Simulation summary

La<sub>3</sub>OsSbSiO<sub>2</sub>Br [P4/nmm]; r²SCAN+rVV10; density: 7.44 g/cm³; E<sub>hull</sub> (compound itself excluded from the hull): 14 meV per atom; cohesive energy E<sub>c</sub>: 6.32 eV per atom; DOS(E<sub>F</sub>): 0.25 per eV per atom
NiPd<sub>4</sub>Pt<sub>8</sub>Al intermetallic [Amm2], (115) surface; r²SCAN; surface energy γ: 1.76 J m-2
cesium potassium tin chloride CsK<sub>3</sub>Sn<sub>2</sub>Cl<sub>8</sub> [P1]; r²SCAN+rVV10; separation between the STH level and the top of the valence band: 2.72 eV; self-trapping energy of the hole polaron: 1.20 eV
magnesium mercury telluride MgHgTe<sub>2</sub> [I-42d], (100) surface; r²SCAN+rVV10; surface energy γ: 0.37 J m-2
zirconium tin oxide ZrSnO<sub>3</sub> [P2<sub>1</sub>/c]; HSE06; calculated E<sub>g</sub>^dir: 3.05 eV; density: 5.37 g/cm³
ZrVNi<sub>4</sub> intermetallic [F-43m], (100) surface; r²SCAN; WF: 4.27 eV
Ir<sub>2</sub>SiTe<sub>3</sub> [P2<sub>1</sub>]; r²SCAN+rVV10; G: 92 GPa; E: 227 GPa
zirconium nickel bismuth nitride Zr<sub>36</sub>Ni<sub>11</sub>BiN<sub>12</sub> [Pm], (011) surface, no spin; r²SCAN (remark: perhaps lowered by a distortion); surface energy γ: 1.49 J m-2